Computed values

strontium titanate (SrTiO3) in Amm2 (+3% [001] uniaxial strain, lateral dimensions fixed) was studied in GGA-PBE, where its mean distance to the closest neighbouring atom equals 2.044 Å, its shortest Sr–neighbor distance in the first coordination shell equals 2.665 Å and its first-shell Sr bond distance (max.) equals 3.116 Å.

Within GGA-PBEsol, N1 S1 Ta2 in Amm2 (+2.4% [010] uniaxial strain, lateral dimensions fixed) is found to have a mean distance to the closest neighbouring atom of 2.171 Å, a shortest N–neighbor distance in the first coordination shell of 1.981 Å and a first-shell N bond distance (max.) of 2.308 Å.

A 2D sheet of titanium ditelluride (TiTe2) (biaxial in-plane strain ε = +1.2%) was studied in GGA-PBE, where its mean distance to the closest neighbouring atom equals 2.789 Å, its distance between the outermost atomic planes equals 3.451 Å, its shortest Te–neighbor distance in the first coordination shell equals 2.789 Å and its first-shell Te bond distance (max.) equals 2.789 Å.

Within GGA-PBE, the Fe-Pt-Pd-Ni compound Fe3Pt3Pd2Ni4 in Pmm2 (+3.38% shear, axes [010] and [100]) is found to have a mean distance to the closest neighbouring atom of 2.565 Å, a shortest Fe–neighbor distance in the first coordination shell of 2.482 Å and a first-shell Fe bond distance (max.) of 2.775 Å.

spinel nickel cobalt sulfide (+3% [001] uniaxial strain, lateral dimensions fixed) was studied in GGA-PBEsol, where its mean distance to the closest neighbouring atom equals 2.184 Å, its shortest Co–neighbor distance in the first coordination shell equals 2.230 Å and its first-shell Co bond distance (max.) equals 2.252 Å.

Within rev-vdW-DF2, Ge1 O2 Pb1 in P4mm is found to have a mean distance to the closest neighbouring atom of 2.150 Å, a lattice parameter a of 3.782 Å, a lattice constant c of 4.616 Å and an average Ge-site bond length (4 nearest neighbors) of 2.084 Å.

A 2D sheet of Mo2 Se3 Ta2 Te5 (same cell size and shape as Mo2V2Se3Te5) was studied in PBE+D3(BJ), where its mean distance to the closest neighbouring atom equals 2.682 Å, its distance between the outermost atomic planes equals 10.92 Å and its average Ta-site bond length (8 nearest neighbors) equals 2.777 Å.

the copper gallium chloride CuGaCl4 in P2/m (same cell size and shape as CuGaBr4) was studied in r2SCAN+D3(BJ), where its mean distance to the closest neighbouring atom equals 2.409 Å and its average Cl-site bond length (3 nearest neighbors) equals 2.508 Å.